Calculated properties

Compound, Space group, Theory, Shear modulus [GPa], Young's modulus [GPa]
Cu2C5NH12Br3, #2, r2SCAN+rVV10, 6, 17
Ti7VF24, #2, r2SCAN+U, 23, 45
La2Ir3Ge5, #72, DFT (r2SCAN), 65, 169
NaAlTe3, #14, r2SCAN+rVV10, 7, 19
Ca3NCl3, #214, DFT (r2SCAN), 28, 67
1T-SiTe2, -, r2SCAN+D4, 11, 30
Y2Zr3Si4, P21/c, r2SCAN+rVV10, 77, 190
Dy3U2Ru4, C2/m, DFT (r2SCAN), 46, 121